Computed values

r2SCAN run on Ge, vacancy, most stable configuration of each charge state (remark: the spin is unsure) finished: principal value of the isotropic elastic dipole tensor, P, for q = -1 and EF = E_VBM (positive = expansive) = -7.3 eV